Simulation summary

Ba2BiCdO6 (Fm-3m, no. 225) was studied in r²SCAN, where its charge-current spin polarization Pj (majority spin positive) equals 0.00 %, its smallest principal plasma frequency equals 2.76 eV, its largest principal plasma frequency equals 2.76 eV, its resistivity–MFP product equals 25.4 10⁻¹⁶ Ω m², its ρ × λ (best axis) equals 25.4 10⁻¹⁶ Ω m² and its ρ0λ along the worst transport axis equals 25.4 10⁻¹⁶ Ω m².